DFT results

1. Sr2ReO4 (I4/m): hybrid DFT (HSE06) theoretical least direct gap 2.30 eV, density 5.88 g/cm³, energy above competing phases 6 meV/atom
2. Ca3LaAs3 (R3c): hybrid DFT (HSE06) theoretical least direct gap 1.60 eV
3. Ca2RuO5 (P21/c): r2SCAN+rVV10 theoretical least direct gap 1.27 eV
4. ordered Hg$_{0.5}$Zn$_{0.5}$As$_2$ (C2, monoclinic): hybrid DFT (HSE06) theoretical least direct gap 1.47 eV
5. Cu$_2$Mn$_6$MgBa$_3$As$_6$Te$_2$ (Imm2, orthorhombic): hybrid DFT (HSE06) theoretical least direct gap 0.35 eV
6. GeV$_2$S$_4$ (P$\bar{3}$m1, trigonal): hybrid DFT (HSE06) theoretical least direct gap 1.83 eV
7. MgZn$_2$P$_2$ (magnesium zinc phosphide) (P$\bar{3}$m1, trigonal): LAK theoretical least direct gap 2.04 eV
8. MgCN$_2$ (I$\bar{4}$2d, tetragonal): hybrid DFT (HSE06) theoretical least direct gap 5.80 eV
9. Tl(NO3)3 (R-3c, no. 167): hybrid DFT (HSE06) theoretical least direct gap 3.01 eV, density 2.68 g/cm³, energy above competing phases 7 meV/atom
10. PtAlNbO6 (Pbcn): DFT (r2SCAN) theoretical least direct gap 1.64 eV
11. SiNH (P2$_1$/c, monoclinic), spin-restricted: r2SCAN+rVV10 theoretical least direct gap 4.40 eV
12. BeBPO$_4$F$_2$ (Fdd2, orthorhombic): r2SCAN0 theoretical least direct gap 9.95 eV, density 2.53 g/cm³, energy above competing phases 74 meV/atom
13. Sc2ZrTaN5 (P-1): DFT (r2SCAN) theoretical least direct gap 0.84 eV
14. Na4CuO3 (Immm): hybrid DFT (HSE06) theoretical least direct gap 2.28 eV, density 2.66 g/cm³, energy above competing phases 80 meV/atom
15. Cu2RuO5 (C2/c): DFT (r2SCAN) theoretical least direct gap 0.18 eV
16. Be$_7$B$_2$C$_3$ (R3m, rhombohedral): r2SCANh theoretical least direct gap 3.42 eV, density 2.49 g/cm³